Computed values

DFT-PBEsol gives HfSc₂Y₂N₅ (R3̄m, No. 166) a magnetic moment of 0.00 μB per atom.